Computed values

Compound & Symmetry & System & Theory & Remark & Result \\
\hline
monoclinic ordered Mg₀.₁₂₅Zn₀.₈₇₅O & C2 & Liᵢ⁰ center, 32-atom host supercell, chemical potentials taken from the elemental phases & PBEsol & - & energy of formation -0.46 eV \\
germanous oxide & - & As_O center in a sheet, 12.5% As doping & HSE06 & - & calculated largest E_g near the Fermi energy 1.845 eV; calculated highest occupied to lowest unoccupied eigenvalue gap 0.000 eV \\
L12 VCo₃ & - & Pb_V center, 1 of 8 replaced & HISS & - & DOS near E_F (about ±0.4 eV) 0.244 states/eV per atom \\
tetragonal Sc5 Se4 Si1 & I4/m & - & HSE12s & - & volume per atom 20.3 Å³/atom \\
monoclinic Al4 Ga1 La3 O14 Sn1 & C2 & - & MACE-MPA-0 (machine-learned potential) & - & ΔH_mix relative to La₃Ga₅SnO₁₄ (P321) and La₃Al₅SnO₁₄ (P321) 0.079 meV/atom \\
trigonal Ge7 Nb10 & P3̄1m & V_Nb⁰ center (site 3 of 3), Nb-rich environment, 34 atoms per supercell & r2SCAN & - & energy of formation 1.65 eV \\
ScPS4 & P-1 & sheet, 1 layer & r²SCAN+D3(BJ) & - & calculated energy gap 2.26 eV \\
KRhSe2 & R3m & - & HSE06 & - & calculated largest E_g near the Fermi energy 1.801 eV; calculated highest occupied to lowest unoccupied eigenvalue gap 1.801 eV \\
LaY3Lu2N6 & C2 & - & PBEsol & doubtful: two programs disagree under PBEsol & calculated energy gap 0.00 eV \\
tetragonal Pt2 Sc1 Zn1 & I4/mmm & Pt_Sc⁰ center, 32-atom supercell & PBEsol & - & DOS near E_F (about ±0.4 eV) 0.290 states/eV per atom \\
AuZn & P213 & (001) surface, 5.0 Å film & r²SCAN+SOC & - & surface energy γ 0.79 J/m^2 \\
Ag1 Sc6 Zr2 & - & thin (101̄0)-oriented layer, roughly 15 angstroms thick, using the ordered phase's crystallographic axes, outermost scandium atoms replaced by hafnium & PBEsol & - & work function Φ 3.86 eV \\
tetragonal Al2 B2 Os1 & P4/mbm & - & r2SCAN & - & DOS near E_F (about ±0.4 eV) 0.221 states/eV per atom \\
orthorhombic Mo1 S4 Ta1 & Pmma & - & r2SCAN & doubtful: it includes the strain energy of another functional's geometry & formation energy per atom -1.10 eV per atom \\
Mg2Si2P3As & C2 & - & MACE-MPA-0 (machine-learned potential) & - & formation energy per atom -0.41 eV per atom \\
orthorhombic Co4 Ni4 Ti3 Zn4 Zr1 & I222 & - & r2SCAN & - & DOS near E_F (about ±0.4 eV) 0.588 states/eV per atom \\
tetragonal C1 N3 Ti8 & P4̄m2 & V_Ti⁰ center (site 1 of 4), 24-atom host supercell, chemical potentials taken from the elemental phases & mBEEF & doubtful: it includes the strain energy of another functional's geometry & energy of formation 3.66 eV \\
tetragonal As1 Co2 P1 Sr1 & I4mm & - & MGGAC & - & DOS near E_F (about ±0.2 eV) 0.529 states/eV per atom; near-E_F spin polarization 27.53 %; maximum site-projected spin moment 0.624 Bohr magnetons \\
EuMgBi2 & Fmmm & - & HSE06 & - & net magnetization 1.75 μB/atom \\
tetragonal Co1 Fe1 Hf1 Si2 & I4̄m2 & - & LDA & - & DOS near E_F (about ±0.4 eV) 0.578 states/eV per atom \\
TiRh5Ga4 & P4/mmm & (110) surface, 4.2 Å film & HSE12s & - & DOS near E_F (about ±0.2 eV) 0.493 states/eV per atom \\
Al2GeSe & I-42d & (110) surface, 4.1 Å film & r²SCAN+rVV10 & doubtful: it includes the strain energy of another functional's geometry & surface energy γ 0.69 J/m^2 \\
hexagonal plutonium disilicide & P6/mmm & V_Pu⁰ center, 36-atom supercell & v2-sregTM & not the ground state & DOS near E_F (about ±0.4 eV) 1.424 states/eV per atom; near-E_F spin polarization 62.34 %; total magnetization of the cell 59.06 Bohr magnetons; maximum site-projected spin moment 5.036 Bohr magnetons \\
Y6AsSe5 & C2/m & (010) surface, 6.0 Å film & HSE12s & doubtful: it includes the strain energy of another functional's geometry & surface energy γ 0.88 J/m^2 \\
(101̄0) rhombohedral Fr1 I2 K1 surface & R3̄m & thickness t = 9.0 Å & HSE06 & - & calculated minimum vertical band gap 3.471 eV \\
hexagonal ordered Ta₀.₅Nb₀.₅C & P6̄m2 & - & HISS & doubtful & DOS near E_F (about ±0.4 eV) 0.302 states/eV per atom \\
orthorhombic Fe4 Ni5 Pd1 & Pmmm & - & LDA & doubtful: it includes the strain energy of another functional's geometry & formation energy per atom -0.01 eV per atom \\
(100) monoclinic In1 Sn1 Sr2 surface & P2₁/m & thickness t = 18.7 Å & sX-LDA & doubtful: it includes the strain energy of another functional's geometry & surface energy γ 0.71 J/m^2 \\
tetragonal Ag2 As2 Cu1 Fe1 O8 & P4̄ & - & HSE06 & doubtful: it relaxed to a cell whose proportions differ from the given one's by over 8% & volume per atom 15.0 Å³/atom \\
hexagonal Ag3 Cu1 & P6̄m2 & - & HSE06 & - & DOS near E_F (about ±0.2 eV) 0.244 states/eV per atom; average electron speed at the Fermi level 14.65 10⁵ m/s \\
Zr2N2Te & P-3m1 & Ta substituting for Zr, 1 in 12 & LDA & doubtful: it includes the strain energy of another functional's geometry & substitutional energy 1.75 eV \\
rhombohedral H2 I1 La1 & R3̄m & nanosheet, 2 ML & r²SCAN+rVV10 & - & hole effective mass (harmonic mean over directions) 1.972 m0 \\